Calculated properties

InAl2As3 (Cc) by HSE06 with spin-orbit coupling where it matters, at 300 K -> density-of-states mass of the holes in HSE06 0.69 mₑ
SeTe3Zn4 (P-43m) by HSE06 with spin-orbit coupling where it matters, at 300 K -> density-of-states mass of the holes in HSE06 0.77 mₑ
PSb3Sn2Zn2 (C2) by HSE06 with spin-orbit coupling where it matters, at 300 K -> density-of-states mass of the holes in HSE06 0.21 mₑ
N2NbSc (P63/mmc) by HSE06 with spin-orbit coupling where it matters, at 300 K -> density-of-states mass of the holes in HSE06 0.15 mₑ
Ag2CdGeTe2Se2 (C2) by HSE06 with spin-orbit coupling where it matters, at 300 K -> density-of-states mass of the holes in HSE06 0.50 mₑ
Cu2Hf3Se8Tl2 (C2/m) by HSE06 with spin-orbit coupling where it matters, at 300 K -> density-of-states mass of the holes in HSE06 1.25 mₑ
AlAsSeZn (Pmn21) by HSE06 with spin-orbit coupling where it matters, at 300 K -> density-of-states mass of the holes in HSE06 0.65 mₑ
chalcopyrite AgGaSe2 (I-42d) by HSE06 with spin-orbit coupling where it matters, at 300 K -> density-of-states mass of the holes in HSE06 0.58 mₑ